Calculated properties

Crystal & Case & Theory & Remark & Result \\
\hline
amorphous Si$_3$N$_4$ film surface with NH$_2$ and NH site densities of 4.3 and 4.3 nm⁻², respectively & reaction N-H* + Ru(tmm)(CO)3 → N-Ru(CO)3(tmm·H)* (Ru(tmm)(CO)3 = tricarbonyl(trimethylenemethane)ruthenium) at a full inhibitor layer of benzenethiol (bound by PhSH + NH2* → C6H5S* + NH3; 3.4 per nm²), less one molecule per cell,, lateral cell area 1.16 nm², under 10 Pa of gas & transition-state theory on HSE06-D3(BJ)//r2SCAN+rVV10 & not checked against measurements; its edge-sharing tetrahedra may be unusually reactive; one patch of a glass that a learned potential made; the slab has a lower form; with estimated vibrations & Arrhenius activation energy of the reaction from the adsorbed state (250 °C) 1.55 eV; log10 of the rate constant of the reaction from the adsorbed state in s⁻¹ (250 °C) -1.7; log10 of the reverse rate constant in s⁻¹ (250 °C) 5.2; log10 of the forward rate per site in s⁻¹, ignoring the reverse reaction (250 °C) -10.6 \\
amorphous Al$_2$O$_3$ surface with an OH density of 7.2 nm⁻² & reaction OH* + nPrCOOH → C4H7O2* + H2O (nPrCOOH = butanoic acid), lateral cell area 1.11 nm², under 10 Pa of gas & transition-state theory on ωB97M-V//r2SCAN+rVV10 & r2SCAN+rVV10 missed its lab check on sticking probabilities; one patch of a glass that a learned potential made; the slab has a lower form; with estimated vibrations & Arrhenius activation energy of the reaction from the adsorbed state (250 °C) 0.52 eV; log10 of the rate constant of the reaction from the adsorbed state in s⁻¹ (250 °C) 7.8; log10 of the reverse rate constant in s⁻¹ (250 °C) 11.7; log10 of the reaction probability per collision (250 °C) 0.0 \\
amorphous SiO$_2$ surface with an OH density of 4.1 nm⁻² & reaction O-H* + InCp → O-In* + CpH (InCp = (cyclopentadienyl)indium), lateral cell area 1.45 nm², under 10 Pa of gas & transition-state theory on r2SCAN+rVV10 & this method missed its lab check on sticking probabilities; one patch of a glass that a learned potential made; the adsorbed and transition states count from slightly different forms of the surface; the slab has a lower form & Arrhenius activation energy of the reaction from the adsorbed state (250 °C) 0.71 eV; log10 of the prefactor of the reaction from the adsorbed state in s⁻¹ (250 °C) 12.9; log10 of the rate constant of the reaction from the adsorbed state in s⁻¹ (250 °C) 6.1 \\
bare W(110) & reaction HfCl4 → HfCl3* + Cl* at a full inhibitor layer of benzotriazole (bound by benzotriazole → C6H5N3*; 2.0 per nm²), 1.48 nm² cell, gas at 10 Pa & transition-state theory on rev-vdW-DF2//r2SCAN+rVV10 & not checked against measurements; with estimated vibrations & Arrhenius activation energy of the reaction from the adsorbed state (250 °C) 0.31 eV; log10 of the rate constant of the reaction from the adsorbed state in s⁻¹ (250 °C) 10.1; log10 of the reverse rate constant in s⁻¹ (250 °C) 5.0; log10 of the forward rate per site in s⁻¹, ignoring the reverse reaction (250 °C) 4.1 \\
amorphous Ta$_2$O$_5$ surface with an OH density of 4.7 nm⁻² & reaction Mo(cht)(CO)3 → Mo(cht)(CO)2* + CO (Mo(cht)(CO)3 = tricarbonyl(cycloheptatriene)molybdenum), lateral cell area 1.27 nm², under 10 Pa of gas & transition-state theory on HSE06-D3(BJ)//r2SCAN+rVV10 & r2SCAN+rVV10 missed its lab check on sticking probabilities; one patch of a glass that a learned potential made; other bonds change too; the slab has a lower form & Arrhenius activation energy of the reaction from the adsorbed state (250 °C) 1.79 eV; log10 of the rate constant of the reaction from the adsorbed state in s⁻¹ (250 °C) -5.1; log10 of the reverse rate constant in s⁻¹ (250 °C) 5.0; log10 of the reaction probability per collision (250 °C) -9.4 \\
bare TiN(100) slab & reaction Ru(tmm)(CO)3 → Ru(tmm)(CO)2* + CO* (Ru(tmm)(CO)3 = tricarbonyl(trimethylenemethane)ruthenium) at a full inhibitor layer of 3-hexyne (bound by hexyne → C6H9* + ½ H2; 2.8 per nm²), lateral cell area 1.78 nm², under 10 Pa of gas & transition-state theory on optB88-vdW//r2SCAN+rVV10 & not checked against measurements; from a constrained structure, not a true saddle; its electronic state is in doubt; with estimated vibrations & Arrhenius activation energy of the reaction from the adsorbed state (250 °C) 1.79 eV; log10 of the rate constant of the reaction from the adsorbed state in s⁻¹ (250 °C) -4.2; log10 of the reverse rate constant in s⁻¹ (250 °C) 4.3; log10 of the forward rate per site in s⁻¹, ignoring the reverse reaction (250 °C) -12.9 \\
bare Ru(0001) & reaction Mo(NtBu)2(NMe2)2 → C12H29MoN4* + H* (by C-H scission; Mo(NtBu)2(NMe2)2 = bis(tert-butylimido)bis(dimethylamido)molybdenum), 1.57 nm² cell, gas at 10 Pa & transition-state theory on optB88-vdW//r2SCAN+rVV10 & r2SCAN+rVV10 missed its lab check on sticking probabilities; with estimated vibrations & Arrhenius activation energy of the reaction from the adsorbed state (250 °C) 0.36 eV; log10 of the rate constant of the reaction from the adsorbed state in s⁻¹ (250 °C) 10.5; log10 of the reverse rate constant in s⁻¹ (250 °C) 4.3; log10 of the reaction probability per collision (250 °C) 0.0 \\
pristine Mo(110) & reaction [C8H17S]* + Mo(CO)6 → [C8H17S]Mo(CO)5* + CO at a full inhibitor layer of 1-octanethiol (bound by OctSH → C8H17S* + ½ H2; 5.9 per nm²), lateral cell area 1.54 nm², under 10 Pa of gas & transition-state theory on r2SCAN+rVV10 & not checked against measurements; a higher saddle may lie on the way; from a constrained structure, not a true saddle; the top may be a constrained point on the way into the layer; with estimated vibrations & Arrhenius activation energy of the reaction from the adsorbed state (250 °C) 3.08 eV; log10 of the prefactor of the reaction from the adsorbed state in s⁻¹ (250 °C) 9.0; log10 of the rate constant of the reaction from the adsorbed state in s⁻¹ (250 °C) -20.7; log10 of the reaction probability per collision (250 °C) -34.5 \\
amorphous HfO$_2$ surface with an OH density of 6.7 nm⁻² & reaction [C5H9O2]* + HfCp(NMe2)3 → NMe2* + [C5H9O2]Hf(C5H5)(NMe2)2* (HfCp(NMe2)3 = (cyclopentadienyl)tris(dimethylamido)hafnium) at a full inhibitor layer of pivalic acid (bound by tBuCOOH + OH* → C5H9O2* + H2O; 3.3 per nm²), less one molecule per cell,, lateral cell area 1.19 nm², under 10 Pa of gas & transition-state theory on optB88-vdW//r2SCAN+rVV10 & not checked against measurements; an unconfirmed saddle; one patch of a glass that a learned potential made; with estimated vibrations & Arrhenius activation energy of the reaction from the adsorbed state (250 °C) 2.05 eV; log10 of the rate constant of the reaction from the adsorbed state in s⁻¹ (250 °C) -10.2; log10 of the reaction probability per collision (250 °C) -16.9 \\
pristine Cu(111) & reaction C2H3O2* + H2 → AcOH + H* at a full inhibitor layer of acetic acid (bound by AcOH → C2H3O2* + ½ H2; 6.7 per nm²), lateral cell area 1.48 nm², under 10 Pa of gas & transition-state theory on optB88-vdW//r2SCAN+rVV10 & r2SCAN+rVV10 missed its lab check on layers' densities and losses; a higher saddle may lie on the way; other bonds change too & Arrhenius activation energy of the reaction from the adsorbed state (250 °C) 0.77 eV; log10 of the rate constant of the reaction from the adsorbed state in s⁻¹ (250 °C) 4.2; log10 of the reverse rate constant in s⁻¹ (250 °C) 8.2; log10 of the reaction probability per collision (250 °C) -10.4 \\
a-MoO$_3$ surface (4.1 OH nm⁻²) representing the native oxide of molybdenum & reaction O-H* + hexyne → O-(hexyne·H)* (hexyne = 3-hexyne), lateral cell area 1.46 nm², under 10 Pa of gas & transition-state theory on r2SCAN+rVV10 & this method missed its lab check on sticking probabilities; one patch of a glass that a learned potential made & Arrhenius activation energy of the reaction from the adsorbed state (250 °C) 0.73 eV; log10 of the prefactor of the reaction from the adsorbed state in s⁻¹ (250 °C) 11.9; log10 of the rate constant of the reaction from the adsorbed state in s⁻¹ (250 °C) 4.8; log10 of the forward rate per site in s⁻¹, ignoring the reverse reaction (250 °C) -2.9 \\